According to DFT-LDA, LuCsO2 (P6_3/mmc, No. 194) has a min. optical phonon freq. at Γ (imag. as negative) of 35.51 1/cm.
According to HSE, NiRhNb6 (Pm-3, No. 200) has a min. optical phonon freq. at Γ (imag. as negative) of 101.7 1/cm.
According to PET-OMat-S+D3(BJ) (machine-learned potential), SnCl3Br (Pmn21) (at 4.5 GPa) has a min. optical phonon freq. at Γ (imag. as negative) of 37.10 1/cm.
At the GGA-PBEsol level, Ce2N2S (P-3m1) shows a min. optical phonon freq. at Γ (imag. as negative) of 122.1 1/cm.
At the r²SCAN level, Cu3K3P2 (R-3m, No. 166) shows a min. optical phonon freq. at Γ (imag. as negative) of 79.72 1/cm, an average high-frequency dielectric constant of 6.768 and a mean long-wavelength refractive index of 2.602.
According to GGA-PBEsol, Ga4GeSb2Se (I-42m, No. 121) has a min. optical phonon freq. at Γ (imag. as negative) of 54.62 1/cm.
At the HSE level, Fe2CaS4 (I4/m, No. 87) shows a min. optical phonon freq. at Γ (imag. as negative) of -71.67 1/cm.
At the PET-OMAD-S (machine-learned potential) level, SnCd5S2Te4 (Cm) (on the lattice of SnGe5S2Te4) shows a min. optical phonon freq. at Γ (imag. as negative) of 23.18 1/cm.
According to HSE, Zn2Si (Fm-3m, No. 225) (biaxially strained by +1% in the (001) plane) has a min. optical phonon freq. at Γ (imag. as negative) of 132.5 1/cm.
At the HISS level, MoGe (P2_13, No. 198) shows a min. optical phonon freq. at Γ (imag. as negative) of 85.39 1/cm.
At the GGA-PBEsol level, Co4TiGe3 (I4/mmm, No. 139) shows a min. optical phonon freq. at Γ (imag. as negative) of 109.8 1/cm.
According to r²SCAN, ScTaO4 (C2/c) (-2.4% biaxial strain in the (001) plane) has a min. optical phonon freq. at Γ (imag. as negative) of 126.1 1/cm.
According to PET-OMat-S (machine-learned potential), PtNiV6 (Pm-3, No. 200) (using the Ta6NiPt cell parameters) has a min. optical phonon freq. at Γ (imag. as negative) of 58.32 1/cm.
According to r²SCAN, Ga3AsP2 (Cmc2_1, No. 36) has a min. optical phonon freq. at Γ (imag. as negative) of 65.59 1/cm, an average lattice thermal conductivity at 300 K of 41.12 W/(m·K) and a lattice thermal conductivity (κxx + κyy + κzz)/3 at 300 K with one isotope per element of 42.42 W/(m·K).
According to PET-OMat-S (machine-learned potential), ordered Ba2Si0.5Ge0.5O4 (Pmn2_1, No. 31) (at 4 GPa) has a min. optical phonon freq. at Γ (imag. as negative) of 45.17 1/cm.
At the PET-OMat-S (machine-learned potential) level, AgZrTi (I4mm, No. 107) shows a min. optical phonon freq. at Γ (imag. as negative) of 114.6 1/cm.
According to GGA-PBEsol, Al3Co8C (P422, No. 89) (using the W8Al3C cell parameters) has a min. optical phonon freq. at Γ (imag. as negative) of -331.6 1/cm.
At the SevenNet-l3i5 (machine-learned potential) level, AlAgCo2 (P3m1, No. 156) (uniaxial strain ∥ [1-100]: +2%) shows a min. optical phonon freq. at Γ (imag. as negative) of 58.24 1/cm.
At the GGA-PBEsol level, Pt2Nb (Immm, No. 71) (uniaxial strain ∥ [010]: +2%) shows a min. optical phonon freq. at Γ (imag. as negative) of 102.2 1/cm.
According to r²SCAN, ordered ZnS0.5Te0.5 (R3m, No. 160) has a min. optical phonon freq. at Γ (imag. as negative) of 54.85 1/cm, an average lattice thermal conductivity at 300 K of 10.11 W/(m·K), a lattice contribution to the thermal conductivity normal to the c axis at 300 K of 10.26 W/(m·K), a c-axis component of the lattice thermal conductivity tensor at 300 K of 9.817 W/(m·K) and a lattice thermal conductivity (κxx + κyy + κzz)/3 at 300 K with one isotope per element of 10.56 W/(m·K).
At the r²SCAN level, ZnCuSr2 (R3m, No. 160) (+3.6% strain along the [11-20] axis, no transverse cell relaxation) shows a min. optical phonon freq. at Γ (imag. as negative) of 62.04 1/cm.
According to r²SCAN, TiZnTeO6 (P312, No. 149) has a min. optical phonon freq. at Γ (imag. as negative) of 69.28 1/cm, an average high-frequency dielectric constant of 4.710, a mean long-wavelength refractive index of 2.170 and a Δn (ne − no) of -0.325.
According to GGA-PBEsol, ZrHfNbN3 (P3m1) (-1.5% biaxial strain in the (0001) plane) has a min. optical phonon freq. at Γ (imag. as negative) of 126.0 1/cm.
According to GGA-PBEsol, Hg5STe4 (R3m) has a min. optical phonon freq. at Γ (imag. as negative) of 14.90 1/cm.